Calculated properties

With rev-vdW-DF2, we obtain for the reaction 29/2 ZrSi2(s) + Zr(CH3O)(MeCp)2(CH3)(g) → 1/2 ZrO2(s) + 15 ZrSi(s) + 14 SiC(s) + 10 H2(g) (remark: this method missed its lab check, putting depositions too far uphill) a reaction energy (electronic) of -6.92 eV, a ΔG_rxn (200 °C, each gas at 1 bar) of -12.70 eV, a ΔG_rxn (300 °C, each gas at 1 bar) of -13.47 eV and a ΔG_rxn (400 °C, each gas at 1 bar) of -14.23 eV.
With ωB97M-V/SMD//B3LYP-D4, we obtain for the aqueous cleavage of the Hf-O bond of Hf(OH)3-OHf(OH)3 (a cluster model of HfO2) by HF with H3O⁺ (3 further explicit waters, etchant at 1 mol/L, its parts already together, a path on which the metal first binds the new group) (remark: this method missed its lab check; includes the metal's uptake of water; the metal may hold too few waters; forms with a further bridge, which can be much lower, were left out) a free energy of the second transition state (Hf–O bond breaking) relative to the isolated reactants at 25 °C of -154.5 kJ mol⁻¹.
With PBEsol, we obtain for the band of the O-H stretch of OH bonded to two Zn (one mode per cell) at the reacting site before the step O-H* + HfCl4 → O-HfCl3* + HCl on OH-terminated amorphous InGaZnO4 (6.9 OH nm⁻²) (A_cell = 1.2 nm²) (remark: not checked against measurements; one small patch, and a learned potential made the glass; rough, from few k-points) an IR band intensity per simulation cell (sum over both field directions parallel to the surface) of 89 km/mol.
With r2SCAN on r2SCAN+rVV10 geometries, we obtain for a C atom (in C2H5; bonded to 3 H and C, and to Al of the surface) of reacted ZnEt2 (split into C2H5Zn (on F) and C2H5 (on Al)) on AlN(0001) with 0.75 F per top-layer Al atom (adsorbed at an areal density of 1.00/nm²) (remark: the slab has an unscreened polarization field; other products may be lower) a ground-state QTAIM charge of C of -0.20 e, a Bader charge on C in the core-hole state, including the charge of the hole of -1.20 e and an adsorbate's uptake of Bader electrons in response to core ionisation (overstates the charge transfer) of 0.17.
With PBEsol on HSE06 geometries, we obtain for a defect pair of S on the O site and Sr on the Hf site (S(O)–Sr(Hf)) in baddeleyite-type HfO2 (charge +1, spin 1/2, on the O site with 3 Hf at a mean 2.08 Å, about C1 symmetry, nucleus: O with 1 S at 2.03 Å and 3 Hf at 2.15 to 2.21 Å, 2.03 Å from the atom with the most spin) (remark: this charge is never the stable one) an a_iso(¹⁷O) of -37.4 MHz, an axial component of the ¹⁷O hyperfine tensor, (A∥ − A_iso)/2 of -30.8 MHz, a CQ(¹⁷O) of -4.09 MHz and a spin-up minus spin-down electron count in the atom's Voronoi cell of 0.193 electrons.
With ωB97X-V, we obtain for the WO(CH3)3F···Al(CH3)2F product complex formed by gas-phase ligand exchange between WO(CH3)2F2 and Al(CH3)3 (calculated as a singlet) a scissile W–F bond distance of 2.31 Å, a W-F MBO (bond broken on reaction) of 0.23, a scissile Al–C bond distance of 3.53 Å, an Al-C MBO (bond broken on reaction) of 0.00, a separation of the tungsten and carbon atoms between which the reaction forms a bond of 2.11 Å and a bond order (Mayer) of the W–C bond formed on going from reactants to products of 1.11.
With ωB97M-V/SMD//B3LYP-D4, we obtain for the second transition state in the aqueous cleavage of the W-N bond of WO2(OH)-NHWO2OH (a cluster model of the oxidised surface of a nitride of W) by HCl (3 further explicit waters, etchant at 1 mol/L, its parts already together, a path on which the metal first binds the new group; at this point: W-N breaks) a W-N WBO (bond to leaving group) of 0.05, an IAO charge on the central W atom of 1.97 e and a net atomic charge of the leaving N from IAO population analysis of -0.93 e.
Calculations on an MFM capacitor of tetragonal (P4mm) PbZr0.5Ti0.5O3 (001) with its TiN(001) top and bottom electrodes shorted (16 cation planes thick, ending in (Zr,Ti)O2 below and PbO above, ordered alloy, rock-salt TiN strained to fit the film, abrupt single-domain model, polarized toward the top interface) with RPBE on r2SCAN+rVV10 geometries (remark: not checked against measurements; the electrode is strained by up to 5.5%; sensitive to spin; a band edge may be pinned at the Fermi level) yield an out-of-plane electric field E_film (negative if opposed to the polarization P) of -0.1 MV/cm.
Calculations on HfO2 in the tetragonal P42/nmc structure with Eu replacing 18.8% of the cations, charge-balanced by vacancies on 4.69% of the O sites (fully relaxed, single Hf26Eu6O61 SQS) with HSE06 on r2SCAN+rVV10 geometries (remark: not checked against measurements; the tetragonal cell is distorted, and is tetragonal only on average; nearer to cubic than to tetragonal; 4f levels left out) yield a calculated electronic band gap (counting any defect levels) of 5.7 eV.
Calculations on CdTe (F-43m) at a substitutional I doping level of 9.0×10²⁰ cm⁻³ (Te-site dopant fraction x = 6.25%) (ordered neutral dopants, r2SCAN+rVV10 lattice parameters of the pristine host, spin-orbit coupling neglected) with HSE06 on r2SCAN geometries (remark: not checked against measurements; the sampled k-points may miss some valleys) yield a Fermi energy measured from the bottom of the conduction band in the dopant-free host with as many added electrons and a uniform neutralizing background of 1.227 eV.
With r2SCAN+rVV10, we obtain for polar orthorhombic ZrO2 (space group 29) with cation-site Sc at 12.5% and compensating O vacancies on 3.12% of the O sublattice (Zr28Sc4O62 SQS (one configuration), (111) film, in-plane strain 0% biaxial, single domain, long axis labelled 1, polarization axis labelled 3 with its sense taken from the fluorite parent) (remark: not checked against measurements; the polar phase is strongly distorted) an e31 of 1.41 C/m2, an e32 of -1.65 C/m2, an e15 of 0.09 C/m2 and an e24 of 0.90 C/m2.
With transition-state theory on HSE06-D3(BJ)//r2SCAN+rVV10, we obtain for the ligand transfer F* + SiCl4 → Cl* + SiFCl3, which hands Cl to the added Zr atom (originally bonded to 6 F; already with 1 Cl in place of as many F) on (100) surface of β-ZrF4 with one ZrF4 unit added (A = 1.54 nm² per surface cell) (remark: r2SCAN+rVV10 missed its lab check on barriers) a log10 of the gas-surface reaction rate per open site in s⁻¹ at 1 Torr and 150 °C, gas phase as the initial state of -2.9, a log10 of the gas-surface reaction rate per open site in s⁻¹ at 1 Torr and 250 °C, gas phase as the initial state of -2.3, a log10 of the gas-surface reaction rate per open site in s⁻¹ at 1 Torr and 350 °C, gas phase as the initial state of -1.9, a log10 of the rate constant (s⁻¹) from the adsorbed state at 150 °C of 2.4, a log10 of the rate constant (s⁻¹) from the adsorbed state at 250 °C of 4.1 and a log10 of the rate constant (s⁻¹) from the adsorbed state at 350 °C of 5.3.
Calculations on the reaction Mo(C6H6)2* → Mo(C6H6)* + C6H6* on Mo/N-terminated β-Mo2N(001) with r2SCAN+rVV10//rev-vdW-DF2 (remark: this method puts whole depositions too far uphill; an adsorbed state has a lower form, perhaps behind a barrier) yield a ΔE of reaction with adsorbates at infinite separation of -2.89 eV.
Calculations on Au on the Al site (Au(Al)) in cubic ordered In0.25Al0.75As in P-43m, cubic (alloy with ordered site occupancies) with HSE06 yield a 0–0 transition energy for hole capture starting from charge state -2 of 1.15 eV, a reorganization energy for hole capture by the q = -2 defect of 0.17 eV, a mean phonon energy Eph for capture of a hole by the -2 charge state of 25 meV, a Huang–Rhys factor S (lower bound, hole capture, q = -2) of 6.7, a classical barrier for nonradiative hole capture in charge state -2 of 1.45 eV and a luminescence peak if a centre of charge -2 captures a hole radiatively of 0.98 eV.
Calculations on Tc on the Zr site (Tc(Zr)) in monoclinic ZrO2 (total magnetization (μB): 2 for q = -1, 1 for q = -2) with HSE06 (remark: the spin is unsure; the host also self-traps holes; such values missed their lab check) yield a free-to-bound emission linewidth at 0 K (hole capture in charge state -2) of 0.53 eV.
With RPBE at r2SCAN's lattice, we obtain for a defect pair of Hf on the Al site and Si on the Al site (Hf(Al)–Si(Al)) in theta-Al2O3 in C2/m, monoclinic (q = -2, point group Cs) a mean Si–O distance (defect Si to 3 O neighbours) of 1.740 Å.
Calculations on the reaction Si-H* + Si(OEt)4 → Si-OEt* + SiH(OEt)3 (ligand's swap with surface hydrogen) on dimerized silicon (100)-(2×1) with one Si–H bond per dimer atom (lateral cell size 1.18 nm²) with r2SCAN+rVV10 (remark: its k-points omit Γ, so the gap may be too wide) yield a slab LUMO energy relative to vacuum after the reaction step (any gaseous product removed) of -3.33 eV.
Calculations on the reaction N2* → 2 N* on Al-terminated D023-ZrAl3(110) with rev-vdW-DF2 yield a breaking N–N bond length in the transition state of 1.87 Å, a magnitude of the imaginary vibrational wavenumber at the saddle point, slab kept rigid of 403 cm^-1, a net Bader charge on the adsorbate in the activated complex of -3.24 e and a zero-point energy correction to the forward activation energy of -0.04 eV.
With HSE06//r2SCAN+rVV10, we obtain for tetragonal SrTiO3(001) in a reconstructed, hydroxylated SrO-terminated form with OH shared between two Sr and lattice OH, after Br substitution of 1.7 OH nm⁻² (A = 1.21 nm² per surface cell) a vacuum potential energy step change from the unmodified surface, relative to the deep-slab potential of 1.63 eV.
Calculations on wurtzite AlN with Ga on 4.17% of the cation sites and La on 4.17% of the cation sites (stress-free, one quasi-random Al44Ga2La2N48 cell, lowest unconstrained path found for polarization reversal in 48 formula units) with HSE06 on r2SCAN+rVV10 geometries yield a calculated electronic band gap (at the transition state) of 4.3 eV.
Calculations on polar o-HfO2 co-doped on the cation sublattice with Sc (6.25%) and Mo (3.12%) (0 GPa, one Hf29Sc2MoO64 quasirandom supercell, lowest of the unconstrained ferroelectric switching paths found, 32 formula units) with r2SCAN+rVV10 (remark: not checked against measurements) yield a ΔEsw (switching barrier) of 58.0 meV per formula unit.
With transition-state theory on HSE06//r2SCAN+rVV10 with r2SCAN+rVV10's prefactor, we obtain for Pb on 1L 1T-PtS2 (one adsorbed atom) (remark: the same calculation in r2SCAN+rVV10 missed its lab check on barriers; the program warned about an electronic state; may depend on the cell and k-mesh; assumes that the spin changes freely along the path; only a scale, as the barrier is under 3 kT) a hopping rate per path in the easiest direction at 400 °C of 8.7e+10 s⁻¹.
Calculations on the reaction Hf-O + CH3OH → Hf-OCH3 + H-O of one molecule with one Hf-O bond in amorphous HfSiO4 (at the bond with the lowest transition state found) with rev-vdW-DF2 on r2SCAN+rVV10 geometries (remark: barely checked against measurements; a learned potential made the glass; probably about 0.2 eV too low, to judge by coupled cluster on molecules; the search is unsure in glasses with a metal; includes the molecule's move from another atom, where it may react more easily) yield an activation energy relative to the molecule's lowest-energy state next to the bond of 0.34 eV.
Calculations on La on the In site (La(In)) in InAs (neutral charge state, defect density 1×10²⁰ cm⁻³) with r2SCAN + T-matrix and Boltzmann transport (remark: this method missed its lab check; the host's gap nearly or wholly closes in this functional) yield a thermal conductivity (lattice part, 200 K) of 13.8 W m⁻¹ K⁻¹, a thermal conductivity (lattice part, 400 K) of 7.89 W m⁻¹ K⁻¹ and a thermal conductivity (lattice part, 600 K) of 5.53 W m⁻¹ K⁻¹.
Calculations on InSb (F-43m) with Si on 6.25% of the Sb sites (9.0×10²⁰ cm⁻³) (periodic array of neutral dopants, at the undoped r2SCAN+rVV10 lattice, no spin-orbit coupling) with LAK on r2SCAN geometries (remark: not checked against measurements) yield a number of free holes per dopant atom of 1.
Calculations on the etch step (*O)3Si(NH2) + HCl(g) → (*O)3SiCl + NH3(g) (HCl replacing NH2) on α-cristobalite SiO2(101) with 4.9 NH2 per nm² (1.63 nm² cell) with transition-state theory on HSE06-D3(BJ)//r2SCAN+rVV10 (remark: r2SCAN+rVV10 missed its lab check on barriers; a higher saddle may lie on the way; a lower path may exist; a proton is already shared or passed in the adsorbed state; the saddle covers only a later part of the step; the surface is metastable, as it has a lower form) yield a log10 of the rate constant in s⁻¹ for reaction from the adsorbed state at 25 °C of -8.7, a log10 of the rate constant in s⁻¹ for reaction from the adsorbed state at 250 °C of 0.8 and a log10 of the rate constant in s⁻¹ for reaction from the adsorbed state at 600 °C of 5.9.
With rev-vdW-DF2, we obtain for a bilayer of H-WSTe (S-W-Te from the bottom) on H-WSTe (Te-W-S from the bottom) in AbA CbC stacking (anion positions in capital letters, lowest atomic plane first) (remark: not checked against measurements) an interlayer shear mode (SM) frequency for rigid layers of 15.7 cm^-1 and an interlayer breathing frequency ωLB in the rigid-layer model of 24.9 cm^-1.
With PBEsol ΔSCF on HSE06 geometries, we obtain for an O atom (bonded to 1 H at 0.97 Å, 1 Si at 1.76 Å and 1 Hf at 2.22 Å; bonded to the added H; 0.8 Å into the amorphous HfO2 from the interface) at an O vacancy with added H (charge +3; 0.5 Å into the amorphous HfO2 from the interface) in a stack of HfO2/Si(001) stack (remark: atoms' shifts narrowly missed their lab check; one small model of the interface; includes a wider rearrangement of the stack; atoms move off their sites; the passivant doesn't stay bonded at the defect) a ΔEB(O 1s) referenced to the average line position inside the a-HfO2 layer without the defect of 2.84 eV, an initial-state component of the O 1s binding-energy shift, referenced to the average peak position inside the pristine a-HfO2 of 2.36 eV and an O 1s CLS, screening part (ref. mean line inside defect-free a-HfO2) of 0.48 eV.
With rev-vdW-DF2, we obtain for dissociation of adsorbed CH3NH into CH3N* and H* on Al-terminated Ni2Al3(10-11) a N-H bond length in the transition state (breaking bond) of 1.51 Å, a magnitude of the imaginary vibrational wavenumber at the saddle point, slab kept rigid of 1255 cm^-1, a net Bader charge on the adsorbate in the activated complex of -1.91 e and a zero-point energy correction to the forward activation energy of -0.23 eV.
Calculations on a Ga atom (bonded to 4 O; 3.55 Å from the defect) at interstitial H (charge -1; as a hydroxyl; nearest metals Zn at 2.4 Å, Zn at 2.5 Å, In at 2.7 Å, In at 2.9 Å and In at 3.0 Å) in amorphous In-Ga-Zn oxide (In:Ga:Zn = 2:1:2) with HSE06 on r2SCAN geometries (remark: such values missed their lab check; a learned potential made the glass; it may ionize in a larger cell; metals trap two of the electrons, and in HSE06 such forms are almost never as stable as charge +1; includes a lasting rearrangement of the glass) yield a ⁷¹Ga quadrupole coupling constant (C_Q) of 20.0 MHz.
With DD-PBE0 on HSE06 geometries, we obtain for Ca on Ga's site next to Cl on O's site in β-Ga2O3 in C2/m (charge +2, spin 1, on the Ga site with 4 O at a mean 1.84 Å and the O site with 3 Ga at a mean 1.91 Å, about C1 symmetry, nucleus: Ga with 6 O at 1.88 to 2.07 Å, 3.89 Å from the atom with the most spin) (remark: the isotropic part lacks core polarization) a Fermi contact term for ⁶⁹Ga of -51.5 MHz and a b(⁶⁹Ga) (axial hf term, A∥ = a + 2b) of -1.15 MHz.
Calculations on Ga_Si near the interface of the SiO2-capped polar faces of GaN (amorphous SiO2 on GaN(000-1) (N face), interface no. 2, 5.7 Å from the interface into the SiO2, site with 4 O nearest neighbours) with HSE06 (remark: one site in one model; this method missed its lab check) yield an isotropic 17O hyperfine splitting constant of the atom bearing the most spin density, in the 0 charge state of -48.2 MHz.